Simulation summary

With PBEsol on HSE06 geometries, we obtain for magnesium at a substitutional site complexed with hydrogen in an interstitial position in diamond (C) (charge 0, spin 1/2, about Cs symmetry, nucleus: C with 4 C at 1.52 to 1.55 Å, 2.27 Å from the atom with the most spin, mean of 4 alike) a ¹³C isotropic hyperfine parameter a_iso of 19.4 MHz, a b(¹³C) (where A∥ = a + 2b) of 3.79 MHz and a ∫(ρ↑ − ρ↓) dV over the atom's Voronoi cell of 0.028 electrons. Calculations on fluorine substituting for carbon complexed with vanadium substituting for silicon in 4H-SiC (4H polytype, charge +2, spin 1, on the hexagonal site of C and the quasi-cubic site of Si, about C1 symmetry, nucleus: C with 3 Si at 1.86 to 1.87 Å and 1 V at 2.03 Å, 2.03 Å from the atom with the most spin) with DFT-HSE06 yield a ¹³C isotropic hyperfine parameter a_iso of -15.2 MHz, a b(¹³C) (where A∥ = a + 2b) of -0.45 MHz, a ∫(ρ↑ − ρ↓) dV over the atom's Voronoi cell of -0.012 electrons, a spin-up minus spin-down s occupation in the atom's PAW sphere of -0.005 electrons and a p-projected spin magnetization within the atom's PAW sphere of -0.023 electrons.